Calculations on the etch step (*O)2SiF2 + HF(g) → (*O)SiF3 + *OH (HF breaking the Si-O back bond; once the site has reacted with 1 HF) on amorphous SiO2 surface bearing 1.4 free OH groups per square nanometer (at the Si atom initially bonded to two F (1.58, 1.58 Å) and two O (1.59, 1.61 Å), 1.59 Å bond cleaved, 1.45 nm² surface cell) with HSE06-D3(BJ)//r²SCAN+rVV10 with a ωB97M-V cluster correction (remark: not checked against measurements; one patch of a glass that a learned potential made; one site of one small amorphous model; the surface is metastable, as it has a lower form) yield an adsorption energy before reaction (negative if bound) of -0.48 eV.
With r²SCAN+rVV10, we obtain for the reaction N-H* + Zr(OMe)4 → N-Zr(OMe)3* + MeOH (first ligand exchange) on β-Si3N4(0001) with 6.0 NH2 and 6.0 NH per nm² (1.50 nm² cell) (remark: not checked against measurements) an adsorption energy before reaction (negative if bound) of -1.19 eV, a reaction energy (from the separated reactants to the separated products) of 0.23 eV, a reaction energy (from the separated reactants to the separated products, at the best site found) of -0.45 eV, a reaction energy (from the separated reactants to the adsorbed products, before desorption) of -0.71 eV and a desorption energy of the gaseous product of 0.94 eV.
With r²SCAN+rVV10, we obtain for the reaction W(CO)6 → W(CO)5* + CO* (dissociative adsorption) on Nb(110) clean surface (surface cell area 1.23 nm²) (remark: not checked against measurements) an adsorption energy before reaction (negative if bound) of -7.71 eV.
With HSE06-D3(BJ)//r²SCAN+rVV10 with a CCSD(T) cluster correction, we obtain for the etch step (*Si)(*SiH)2Si(OCH3) + H2O(g) → (*Si)(*SiH)Si(OCH3)(OH) + *SiH2 (H2O breaking the Si-Si chain bond) on Si(110), with one H on each top Si atom (1.25 nm² cell) (remark: not checked against measurements) an adsorption energy before reaction (negative if bound) of -0.17 eV and a reaction energy (from the separated reactants to the product) of 0.33 eV.
With rev-vdW-DF2//r²SCAN+rVV10, we obtain for the reaction (O)2InMe* + H2O → (O)2In(OH)* + CH4 (co-reactant's ligand exchange; following O-H* + InMe3 → O-InMe2* + CH4 and then O-H* + O-InMe2* → (O)2InMe* + CH4; the grafted In is bonded to three O of the surface) on hydroxylated bixbyite In2O3(111) (3.4 bridging OH nm⁻²) (surface cell area 1.78 nm²) (remark: not checked against measurements) an adsorption energy before reaction (negative if bound) of -0.76 eV, a reaction energy (from the separated reactants to the separated products) of -0.20 eV, a reaction energy (from the separated reactants to the adsorbed products, before desorption) of -0.33 eV and a desorption energy of the gaseous product of 0.13 eV.
Calculations on the etch step SF6(g) → F (on 1 W) + SF5 (on 1 O) (SF6 breaking its S-F bond) on bare monoclinic WO3(001) (1.08 nm² cell) with HSE06-D3(BJ)//r²SCAN+rVV10 (remark: not checked against measurements) yield an adsorption energy before reaction (negative if bound) of -0.40 eV, a reaction energy (from the separated reactants to the product) of 0.04 eV and an energy of the same dissociation (from the separated reactants to its lowest product found, which may be bonded otherwise than in the equation) of -0.04 eV.
With ωB97M-V//r²SCAN+rVV10, we obtain for the ligand transfer F* + HI → I* + HF, which hands I to a top Li atom (originally bonded to 5 F) on LiF (100) (surface unit cell of 1.18 nm²) (remark: not checked against measurements) an adsorption energy before reaction (negative if bound) of -0.17 eV.
Calculations on the reaction O-H* + Zr(OMe)4 → O-Zr(OMe)3* + MeOH (first ligand exchange) on hydroxylated monoclinic ZrO2 (-111) with a bridging OH density of 4.5 nm⁻² (1.33 nm² surface cell) with HSE06-D3(BJ)//r²SCAN+rVV10 (remark: not checked against measurements; includes a rearrangement of the surface) yield an adsorption energy before reaction (negative if bound) of -4.22 eV.
With r²SCAN+rVV10, we obtain for the etch step *Ir + *OH + HF(g) → *Ir-F + H2O(g) (HF turning OH into H2O; once the site has reacted with 1 HF) on clean (110) surface of IrO2 (surface unit cell of 1.20 nm²) (remark: not checked against measurements) an adsorption energy before reaction (negative if bound) of -1.22 eV and a reaction energy (from the separated reactants to the separated products, at the best site found) of 0.45 eV.
With RPBE//r²SCAN+rVV10, we obtain for the etch step (*Ge)(*GeH)2Ge• + Br2(g) → (*Ge)(*GeH)2GeBr + Br(g) (the dangling bond taking Br from Br2) on Ge(110), with one H on each top Ge atom (1.36 nm² cell) (remark: not checked against measurements; without the halogen atom's spin-orbit coupling) an adsorption energy before reaction (negative if bound) of 0.03 eV, a reaction energy (from the separated reactants to the separated products) of -0.62 eV and a reaction energy (from the separated reactants to the adsorbed products, before desorption) of -1.08 eV.
Calculations on the etch step (*GeH)(*Si)2Si(OH) + HBr(g) → (*GeH)(*Si)2SiBr + H2O(g) (HBr replacing OH) on Si0.5Ge0.5(100), with OH on each dimer's Si and H on its Ge, on alternate sides of the row (at the Si that starts bonded to O at 1.66, Si at 2.35, Si at 2.36 and Ge at 2.47 Å, whose 1.66 Å bond breaks, 1.22 nm² cell) with HSE06-D3(BJ)//r²SCAN+rVV10 with a ωB97M-V cluster correction (remark: not checked against measurements; one random arrangement of the alloy) yield an adsorption energy before reaction (negative if bound) of -0.40 eV, a reaction energy (from the separated reactants to the separated products) of -0.36 eV, a reaction energy (from the separated reactants to the adsorbed products, before desorption) of -0.73 eV and a desorption energy of the gaseous product of 0.36 eV.
Calculations on the reaction SbH3(g) → SbH2* + H* (dissociative adsorption) at the two atoms of one dimer (bare As and bare As) on clean GaAs(001)-c(4×4)β (the dimer is the middle one of its block, 1.28 nm² cell) with HSE06-D3(BJ)//r²SCAN+rVV10 (remark: not checked against measurements) yield an adsorption energy before reaction (negative if bound) of -0.53 eV.
Calculations on the reaction AlCl3 → AlCl2* + Cl* (dissociative adsorption) on bare HfO2(-111) (monoclinic) (1.31 nm² surface cell) with rev-vdW-DF2//r²SCAN+rVV10 (remark: not checked against measurements) yield an adsorption energy before reaction (negative if bound) of -3.23 eV and a reaction energy (from the separated reactants to the product) of -3.17 eV.
Calculations on the ligand transfer F* + Zn(CH3)2 → CH3* + ZnF(CH3), which hands CH3 to the added Al atom (originally bonded to 5 F) on defective α-AlF3(01-12) surface with one AlF3 added as an ad-unit (surface unit cell of 1.92 nm²) with rev-vdW-DF2//r²SCAN+rVV10 (remark: not checked against measurements) yield an adsorption energy before reaction (negative if bound) of -0.67 eV, a reaction energy (from the separated reactants to the separated products) of 0.59 eV, a reaction energy (from the separated reactants to the adsorbed products, before desorption) of -0.69 eV and a desorption energy of the gaseous product of 1.28 eV.
With RPBE//r²SCAN+rVV10, we obtain for the reaction CoCp(CO)2 → Co(C5H5)(CO)* + CO* (dissociative adsorption) on bare Re(0001) (1.05 nm² cell) (remark: not checked against measurements) an adsorption energy before reaction (negative if bound) of -1.45 eV, a reaction energy (from the separated reactants to the product) of -1.82 eV and a reaction energy (from the separated reactants to the product, at the best site found) of -2.12 eV.
Calculations on the reaction PH3(g) → PH2* + H* (dissociative adsorption; PH2 goes to the Al atom and H to the N atom) at two bonded surface atoms (bare Al and bare N) on clean (10-10) surface of AlN (1.23 nm² surface cell) with r²SCAN+rVV10 (remark: not checked against measurements) yield an adsorption energy before reaction (negative if bound) of -1.16 eV and a reaction energy (from the separated reactants to the product) of -2.48 eV.
Calculations on the reaction BH3(g) → BH2* + H* (dissociative adsorption) at two bonded surface atoms (bare C and bare C) on diamond (110) face with all other surface sites capped by H atoms (surface cell area 1.07 nm²) with r²SCAN+rVV10 (remark: not checked against measurements) yield an adsorption energy before reaction (negative if bound) of -1.50 eV and a reaction energy (from the separated reactants to the product) of -3.10 eV.
Calculations on the reaction N2H4 → NHNH2* + H* (dissociative adsorption) on adsorbate-free InAs(110) (surface cell area 1.57 nm²) with ωB97M-V//r²SCAN+rVV10 (remark: not checked against measurements) yield an adsorption energy before reaction (negative if bound) of -1.24 eV, a reaction energy (from the separated reactants to the product) of 0.63 eV and a reaction energy (from the separated reactants to the product, at the best site found) of -0.29 eV.
With RPBE//r²SCAN+rVV10, we obtain for the ligand transfer F* + HfCl4 → Cl* + HfFCl3, which hands Cl to a top Zn atom (originally bonded to 4 F and 1 O) on F-terminated wurtzite ZnO(10-10) with 11.9 F/nm² (surface unit cell of 1.34 nm²) (remark: not checked against measurements; the surface is metastable, as it has a lower form) an adsorption energy before reaction (negative if bound) of -0.33 eV, a reaction energy (from the separated reactants to the separated products) of -0.65 eV, a reaction energy (from the separated reactants to the adsorbed products, before desorption) of 0.26 eV and a desorption energy of the gaseous product of -0.91 eV.
With r²SCAN+rVV10, we obtain for the reaction Ga(CH3)3(g) → Ga(CH3)2* + CH3* (dissociative adsorption; Ga(CH3)2 goes to the P atom and CH3 to the Ga atom) at two bonded surface atoms (bare Ga and bare P) on bare GaAs(110) surface (surface cell area 1.35 nm²) (remark: not checked against measurements) an adsorption energy before reaction (negative if bound) of -1.09 eV and a reaction energy (from the separated reactants to the product) of -1.58 eV.
Calculations on the reaction O-SiH2Cl* + H2O → O-SiH2(OH)* + HCl (co-reactant's ligand exchange; following O-H* + SiH2Cl2 → O-SiH2Cl* + HCl; the grafted Si is bonded to one O of the surface) on amorphous InGaZnO4 surface bearing 6.9 OH groups per nm² (surface cell area 1.16 nm²) with RPBE//r²SCAN+rVV10 (remark: not checked against measurements; one patch of a glass that a learned potential made) yield an adsorption energy before reaction (negative if bound) of -0.24 eV and a reaction energy (from the separated reactants to the separated products, at the best site found) of 0.08 eV.